Formula	System	Method	Remark	Result
amorphous gallium zinc oxide with an atomic Ga:Zn ratio of 1:1	O atom (neighbours Ga at 1.80 Å (which has 4 O), Zn at 1.98 Å (4 O), Ga at 2.02 Å (5 O)), defect-free quenched configuration #6	r2SCAN ΔSCF	not checked against measurements; a learned potential made the glass	core-level O 1s binding-energy shift (relative to its element's mean in the defect-free film) -0.57 eV
(2×2)-O/Ru(0001) (0.25 ML, hcp hollow)	O atom (bonded to W, and to Ru of the surface) of intact adsorbed WOCl4, coverage = 0.99/nm2	PBEsol ΔSCF on r2SCAN+rVV10 geometries	not checked against measurements; at best metastable, as a reacted form is lower	core-level O 1s binding-energy shift (relative to O bonded to W in gaseous WOCl4, after adding the adsorbate-free surface's work function) -2.93 eV
(111)-oriented bixbyite Y2O3 with a bare surface	O atom (bonded to C, and to Y of the surface) of intact adsorbed HCOOH, coverage = 0.52/nm2	r2SCAN ΔSCF on r2SCAN+rVV10 geometries	not checked against measurements; at best metastable, as a reacted form is lower	core-level O 1s binding-energy shift (relative to O bonded to C in gaseous HCOOH) -3.53 eV; initial-state part of the O 1s shift (relative to O bonded to C in gaseous HCOOH) -1.58 eV; final-state (screening) part of the O 1s shift (relative to O bonded to C in gaseous HCOOH) -1.95 eV
(010) β-Ga2O3 hydroxylated to 5.8 bridging and 5.8 terminal OH/nm²	O atom (in C4H10GaO3; bonded to 2 O; accepting an H bond from O) of the adsorbed product of the step O-GaEt2* + O3 → O-GaEt(CH2CH2-OOOH)* (earlier: GaEt3 binds at O-H and loses Et as C2H6), coverage = 0.73/nm2	HSE06 ΔSCF on r2SCAN+rVV10 geometries	not checked against measurements; the product may have lower forms; less sure, as electrons probably drifted into a level that the hole pulls down	core-level O 1s binding-energy shift (relative to O bonded to 2 O in gaseous O3) -7.29 eV
GeO2 film on the Ge(111) substrate	O atom (bonded to 2 Ge at 1.73 to 1.79 Å with an angle of 136°; 3.6 Å from the defect's centre; 0.5 Å into the amorphous GeO2 from the interface) at a Ge dangling bond (backed by three Ge) (charge 0; spin moment 1 μB; 1.0 Å into the Ge from the interface) in a stack	PBEsol ΔSCF on HSE06 geometries	atoms' shifts narrowly missed their lab check; one small model of the interface; the mean of any spin-split line	core-level O 1s binding-energy shift (relative to the same atom without the defect) -0.01 eV
a-Al2O3/a-In3GaZn2O8 stack	O atom (bonded to 3 Al at 1.79 to 1.86 Å; 2.7 Å from the defect's centre; 1.2 Å into the amorphous Al2O3 from the interface) at an O vacancy (charge 0; 1.1 Å into the amorphous In3GaZn2O8 from the interface) in a stack	PBEsol ΔSCF on HSE06 geometries	atoms' shifts narrowly missed their lab check; one small model of the interface; includes a wider rearrangement of the stack; atoms move off their sites	core-level O 1s binding-energy shift (relative to the same atom without the defect) -0.10 eV; initial-state part of the O 1s shift (relative to the same atom without the defect) 0.06 eV; final-state (screening) part of the O 1s shift (relative to the same atom without the defect) -0.16 eV
SiO2 on the {0001} faces of 4H-SiC	O atom (bonded to 2 Si at 1.61 to 1.62 Å with an angle of 156°; 3.1 Å from the defect's centre; 2.0 Å into the amorphous SiO2 from the interface at the C face (000-1) of 4H-SiC) at a C dangling bond (backed by three Si) with P in place of the C (charge 0; 0.3 Å into the 4H-SiC from the interface at the C face (000-1) of 4H-SiC) in a stack	PBEsol ΔSCF on HSE06 geometries	atoms' shifts narrowly missed their lab check; one small model of the interface	core-level O 1s binding-energy shift (relative to the mean line inside the amorphous SiO2 without the defect) -0.37 eV; initial-state part of the O 1s shift (relative to the mean line inside the amorphous SiO2 without the defect) 0.07 eV; final-state (screening) part of the O 1s shift (relative to the mean line inside the amorphous SiO2 without the defect) -0.44 eV
amorphous InGaZnO4 (cooled at 270 K/ps)	O atom (neighbours Zn at 1.94 Å (which has 4 O), Zn at 2.05 Å (4 O), In at 2.07 Å (5 O), Zn at 2.13 Å (4 O); 1.94 Å from the defect) at an O vacancy (charge +2; the missing O was bonded to 1 In, 1 Ga and 1 Zn; nearest metals Zn at 1.9 Å, In at 2.2 Å, Zn at 2.5 Å, Ga at 3.1 Å and Zn at 3.4 Å)	LAK ΔSCF on r2SCAN geometries	not checked against measurements; a learned potential made the glass; includes a lasting rearrangement of the glass; without the cell's charged background, about 0.2 eV higher per unit of positive charge	core-level O 1s binding-energy shift (relative to its element's mean in the defect-free film) 0.15 eV
baddeleyite-type HfO2	Sn-C pair (Sn_Hf–C_O), charge +2, on the O site with 3 Hf at 2.04 to 2.14 Å, atom: O with 1 C at 1.44 Å and 2 Hf at 2.16 to 2.17 Å, 1.4 Å from the defect	HSE06 ΔSCF on r2SCAN geometries	such values missed their lab check	core-level O 1s binding-energy shift (relative to the same site in the perfect crystal) 1.85 eV; core-level O 1s binding-energy shift (relative to the mean over O's sites in the perfect crystal) 1.59 eV
amorphous In-Ga oxide (In:Ga = 1:2)	O atom (neighbours Ga at 1.91 Å (which has 4 O), Ga at 1.95 Å (4 O), In at 2.15 Å (5 O); 1.7 Å from the defect) at an O vacancy (charge +2; the missing O was bonded to 1 In and 2 Ga; nearest metals Ga at 1.8 Å, In at 2.1 Å, Ga at 2.6 Å, Ga at 3.2 Å and In at 3.3 Å)	r2SCAN ΔSCF	not checked against measurements; a learned potential made the glass; includes a lasting rearrangement of the glass; without the cell's charged background, about 0.2 eV higher per unit of positive charge	core-level O 1s binding-energy shift (relative to its element's mean in the defect-free film) 0.51 eV
amorphous indium gallium oxide with an atomic In:Ga ratio of 2:1	hydroxyl's O at an O vacancy holding two H (charge +2)	r2SCAN ΔSCF	a learned potential made the glass; without the cell's charged background, about 0.2 eV higher per unit of positive charge; some sites include a lasting rearrangement of the glass	core-level O 1s binding-energy shift (relative to its element's mean in the defect-free film, mean over 8 sites) 1.55 eV; core-level O 1s binding-energy shift (relative to its element's mean in the defect-free film, lowest of 8 sites) 1.07 eV; core-level O 1s binding-energy shift (relative to its element's mean in the defect-free film, highest of 8 sites) 2.26 eV
amorphous ZrO2 between TiN(001) electrodes with 5.2 more O per nm²	O atom (bonded to 1 Ti at 1.97 Å and 2 Zr at 2.09 to 2.10 Å; 0.4 Å from the defect's centre; 2.0 Å into the amorphous ZrO2 from the electrode's outer plane) at an O vacancy (2.0 Å into the amorphous ZrO2 from the electrode's outer plane) in a stack	PBEsol ΔSCF on r2SCAN geometries	atoms' shifts narrowly missed their lab check; one small model of the interface; includes a wider rearrangement of the stack; atoms move off their sites; the defect has rebonded away from its first site; the shift's zero is unsure by a few tenths of an eV	core-level O 1s binding-energy shift (relative to the mean line 3 to 5.5 Å from the metal in the amorphous ZrO2 without the defect) 0.35 eV; initial-state part of the O 1s shift (relative to the mean line 3 to 5.5 Å from the metal in the amorphous ZrO2 without the defect) 0.53 eV; final-state (screening) part of the O 1s shift (relative to the mean line 3 to 5.5 Å from the metal in the amorphous ZrO2 without the defect) -0.18 eV
0.25 ML O(fcc)/Ir(111)-(2×2)	O atom (in C3CoNO4; bonded to N) of reacted Co(CO)3(NO) (split into C2CoNO3 (on Ir) and CO (on Ir and O)), coverage = 0.98/nm2	r2SCAN ΔSCF on r2SCAN+rVV10 geometries	not checked against measurements; other products may be lower	core-level O 1s binding-energy shift (relative to O bonded to N in gaseous Co(CO)3(NO), after adding the adsorbate-free surface's work function) -3.53 eV; initial-state part of the O 1s shift (relative to O bonded to N in gaseous Co(CO)3(NO), after adding the adsorbate-free surface's work function) -0.69 eV; final-state (screening) part of the O 1s shift (relative to O bonded to N in gaseous Co(CO)3(NO), after adding the adsorbate-free surface's work function) -2.84 eV
(NH2 + H)/Si(100)-(2×1) (one pair per dimer, all NH2 on one side of the row)	O atom (in CH2O2; bonded to C, and to Si of the surface) of reacted HCOOH (inserted into a surface Si-Si bond), coverage = 0.85/nm2	HSE06 ΔSCF on r2SCAN+rVV10 geometries	not checked against measurements; other products may be lower	core-level O 1s binding-energy shift (relative to O bonded to C in gaseous HCOOH) -2.99 eV
Al2O3 on GaAs(001) with Ga termination	O atom (bonded to 1 Al at 1.78 Å and 2 Ga at 1.85 to 2.26 Å; 2.3 Å from the defect's centre; 0.2 Å into the amorphous Al2O3 from the interface) at a Ga dangling bond (backed by two As and one O) (charge -1; 0.2 Å into the GaAs from the interface) in a stack	HSE06 ΔSCF	atoms' shifts narrowly missed their lab check; one small model of the interface; includes a wider rearrangement of the stack	core-level O 1s binding-energy shift (relative to the same atom without the defect) -0.95 eV
HfO2/SiO2/Si(110)	O atom (bonded to 1 H at 0.97 Å and 2 Hf at 2.15 to 2.26 Å; bonded to the added H; 4.7 Å into the amorphous HfO2 from the SiO2/HfO2 interface nearest the channel's lower face) at interstitial H (charge +1; 5.2 Å into the amorphous HfO2 from the SiO2/HfO2 interface nearest the channel's lower face) in a stack	r2SCAN ΔSCF on HSE06 geometries	atoms' shifts narrowly missed their lab check; one small model of the interface; includes a wider rearrangement of the stack	core-level O 1s binding-energy shift (relative to the same atom without the defect) 1.32 eV
amorphous In-Ga-Zn-O (In:Ga:Zn = 10:1:1)	hydroxyl's O at interstitial H (charge -1; with two electrons trapped on metals)	r2SCAN ΔSCF	a learned potential made the glass; without the cell's charged background, about 0.2 eV higher per unit of positive charge; most sites may ionize in a larger cell; some sites aren't minima in HSE06; most sites include a lasting rearrangement of the glass; most sites are probably less stable than at charge +1	core-level O 1s binding-energy shift (relative to its element's mean in the defect-free film, mean over 30 sites) 1.30 eV; core-level O 1s binding-energy shift (relative to its element's mean in the defect-free film, lowest of 30 sites) 0.45 eV; core-level O 1s binding-energy shift (relative to its element's mean in the defect-free film, highest of 30 sites) 2.20 eV; core-level O 1s binding-energy shift (relative to its element's mean in the defect-free film, mean over the 7 sites where it's bonded to 2 In) 1.02 eV; core-level O 1s binding-energy shift (relative to its element's mean in the defect-free film, mean over the 3 sites where it's bonded to 2 In and 1 Ga) 0.99 eV; core-level O 1s binding-energy shift (relative to its element's mean in the defect-free film, mean over the 8 sites where it's bonded to 2 In and 1 Zn) 1.37 eV
amorphous indium zinc oxide with an atomic In:Zn ratio of 5:1	O atom (neighbours In at 2.13 Å (which has 5 O), In at 2.16 Å (5 O), In at 2.20 Å (6 O), In at 2.42 Å (6 O); 3.38 Å from the defect) at an O vacancy holding two H (charge 0; as two H on metals; the missing O was bonded to 2 In and 1 Zn; nearest metals Zn at 2.0 Å, In at 2.2 Å, In at 2.5 Å, Zn at 2.7 Å and In at 3.5 Å)	LAK ΔSCF on r2SCAN geometries	not checked against measurements; a learned potential made the glass; includes a lasting rearrangement of the glass	core-level O 1s binding-energy shift (relative to its element's mean in the defect-free film) -0.10 eV
HfO2/SiO2 gate stack on Si0.5Ge0.5(001) biaxially strained to Si	O atom (bonded to 2 Si at 1.61 to 1.64 Å with an angle of 124°; 2.4 Å into the amorphous SiO2 from the SiO2/HfO2 interface nearest the channel's lower face) in a stack	r2SCAN ΔSCF on HSE06 geometries	atoms' shifts narrowly missed their lab check; one small model of the interface; the alloy is an ordered stand-in	core-level O 1s binding-energy shift (relative to the mean line inside the amorphous SiO2 on the channel's upper face) -0.30 eV
TiN(001)/a-HfO2/TiN(001) MIM structure	O atom (bonded to 3 Hf at 2.01 to 2.20 Å; 3.1 Å from the defect's centre; 4.3 Å into the amorphous HfO2 from the electrode's outer plane) at interstitial N (2.2 Å into the amorphous HfO2 from the electrode's outer plane) in a stack	PBEsol ΔSCF on r2SCAN geometries	atoms' shifts narrowly missed their lab check; one small model of the interface; the stack has a lower, rebuilt form; includes a wider rearrangement of the stack	core-level O 1s binding-energy shift (relative to the same atom without the defect) -1.08 eV; initial-state part of the O 1s shift (relative to the same atom without the defect) -1.14 eV; final-state (screening) part of the O 1s shift (relative to the same atom without the defect) 0.06 eV
SiO2 film on the Si(001) substrate	O atom (bonded to 2 Si at 1.64 to 1.65 Å with an angle of 136°; 3.5 Å from the defect's centre; 0.2 Å into the amorphous SiO2 from the interface) at a Si dangling bond (backed by three Si, a centre of the Pb family) (charge -1; 0.8 Å into the Si from the interface) in a stack	HSE06 ΔSCF	atoms' shifts narrowly missed their lab check; one small model of the interface	core-level O 1s binding-energy shift (relative to the mean line inside the amorphous SiO2 without the defect) -1.69 eV
amorphous Si3N4 bearing 4.3 NH2 groups and 4.3 NH groups per square nanometer	O atom (in a molecule with no bond to the surface; bonded to H and C; accepting an H bond from N, donating an H bond to N) of intact adsorbed MeOH, coverage = 0.86/nm2	r2SCAN ΔSCF on r2SCAN+rVV10 geometries	not checked against measurements; one small patch, and a learned potential made the glass; the surface is metastable, as it has a lower form	core-level O 1s binding-energy shift (relative to O bonded to H and C in gaseous MeOH) -2.60 eV; initial-state part of the O 1s shift (relative to O bonded to H and C in gaseous MeOH) -0.77 eV; final-state (screening) part of the O 1s shift (relative to O bonded to H and C in gaseous MeOH) -1.83 eV
amorphous SiO2 with 4.1 OH groups/nm²	O atom (in ClOV; bonded to V; accepting an H bond from O) of the adsorbed product of the step O-H* + O-VOCl2* → (O)2VOCl* + HCl (earlier: VOCl3 binds at O-H and loses Cl as HCl), coverage = 0.69/nm2	HSE06 ΔSCF on r2SCAN+rVV10 geometries	not checked against measurements; one small patch, and a learned potential made the glass; the surface is metastable, as it has a lower form; the product may have lower forms	core-level O 1s binding-energy shift (relative to O bonded to V in gaseous VOCl3) -0.87 eV
SiO2 (amorphous) on MoS2 (monolayer)	O atom (bonded to 2 Si at 1.62 Å with an angle of 129°; 5.3 Å from the defect's centre; 6.3 Å into the amorphous SiO2 from the interface) at an O vacancy (charge 0; 2.7 Å into the amorphous SiO2 from the interface) in a stack	PBEsol ΔSCF on HSE06+D3(BJ) geometries	atoms' shifts narrowly missed their lab check; one small model of the interface	core-level O 1s binding-energy shift (relative to the same atom without the defect) 0.01 eV; initial-state part of the O 1s shift (relative to the same atom without the defect) 0.02 eV; final-state (screening) part of the O 1s shift (relative to the same atom without the defect) -0.01 eV